Crystal; Symmetry; Case; Theory; Remark; Result
trigonal ScAgGa; P31m; Pt_Ag (next to 3 Ga and 6 Sc), 1 in every 9 substituted; r2SCAN+SOC; -; DOS within ~0.4 eV of EF 0.399 states/eV per atom
Al3GaTe10; P1; -; TASK; doubtful; directionally averaged hole effective mass (harmonic mean) 0.402 m₀
monoclinic Zr3Au2Zn4; C2/m; -; HSE06; doubtful: it includes the strain energy of another functional's geometry; heat of formation -0.41 eV per atom
orthorhombic LaCuO3; Imma; neutral V_O (5-fold site), 40-atom simulation cell, with respect to the elemental phases; r2SCAN; -; formation enthalpy 1.33 eV
cubic NbPtCu4; F-43m; neutral V_Cu, 24-atom simulation cell, with respect to the elemental phases; rev-vdW-DF2; doubtful: it includes the strain energy of another functional's geometry; formation enthalpy 0.57 eV
orthorhombic BeZn2S3; Imm2; -; HSE06; -; calculated lowest direct band-gap energy E_dir 4.052 eV
KO; Cmce; (110) surface, 9.6 Å film; MACE-MPA-0+D3(BJ) (machine-learned potential); -; specific surface energy 0.50 J/m^2
(010) orthorhombic VWAsP surface; Pmn21; 17.1-Å-thick slab; rMS-RPBEl; -; DOS within ~0.2 eV of EF 0.552 states/eV per atom